DFT results

orthorhombic Pb2TiSnO6 in Pmm2, under biaxial strain of +1.5% in the (001) plane by PBEsol -> hole mass (harmonic mean over directions) 0.599 m_e, energy relative to the unstrained cell 4.170 meV/atom, mean in-plane stress, positive in tension 3.588 GPa
rhombohedral ordered Mg0.5Cd0.5S in R-3m, under biaxial strain of -1.5% in the (0001) plane by TASK -> hole mass (harmonic mean over directions) 0.736 m_e